Formula	Space group	Functional	Electron effective mass [m0]
monoclinic Cd₃HgS₃Se	Pm, monoclinic	GLLB-SC	0.11
hexagonal HfSiO₄	P6₃mc, hexagonal	DFT (r2SCAN)	0.64